rhombohedral Zn3Ga2 intermetallic in R-3m / r²SCAN / c-axis resistivity scaling figure of merit (ρ0λ): 6.039 10⁻¹⁶ Ω m²
hexagonal Be in P63/mmc / r²SCAN / c-axis resistivity scaling figure of merit (ρ0λ): 25.62 10⁻¹⁶ Ω m²
trigonal zirconium hafnium nitride (Zr2HfN3) in P-3m1, same cell size and shape as Zr2TiN3 / r²SCAN / c-axis resistivity scaling figure of merit (ρ0λ): 7.688 10⁻¹⁶ Ω m²
hexagonal molybdenum niobium nitride (MoNb2N3) in P-6m2 / GGA-PBEsol / c-axis resistivity scaling figure of merit (ρ0λ): 15.43 10⁻¹⁶ Ω m²